{"formula": "amorphous In-Ga mixed oxide with a molar In-to-Ga ratio of 1:2", "case": "Ga atom (bonded to 4 O at 1.84 to 1.91 Å), quenched structure 4, no defects", "xc": "r²SCAN with semicore states", "remark": "such values missed their lab check; a learned potential made the glass", "quadrupole coupling C_Q of ⁷¹Ga [MHz]": 21.0}
{"formula": "amorphous HfO2 with 6.7 OH groups/nm²", "case": "surface Hf atom (bonded to 6 O, and to N of the adsorbate; 3.2 Å below the adsorbate-free surface's top heavy atom) beside intact adsorbed HNEtMe, adsorbed at a surface density of 0.84 × 10¹⁴ per cm²", "xc": "HSE06 ΔSCF on r²SCAN+rVV10 geometries", "remark": "its lab check passed, but had no case like this; one small patch, and a learned potential made the glass; its calibration, in a metal, may not carry over; less sure for a transition metal in a compound", "core-level Hf 4f7/2 binding energy (from the vacuum level of the adsorbate-free surface, calibrated to one measured line) [eV]": 20.73}